formula  system  theory  remark  result
H at the Σ7 (321)[-111] symmetric tilt grain boundary in bcc Mo  one solute atom per 0.93 nm²  RPBE  only its sign in r2SCAN was checked against measurements  Rice-Wang change in the work of separation per solute atom (negative if embrittling) (solute at its most stable site on either fracture surface) -0.66 eV
Ru at the Σ9 (111)/(-1-15)[1-10] asymmetric tilt grain boundary in fcc Cu  one solute atom per 1.00 nm²  DFT-PBEsol  only its sign in r2SCAN was checked against measurements  Rice-Wang change in the work of separation per solute atom (negative if embrittling) (solute left where the cleavage finds it) 0.53 eV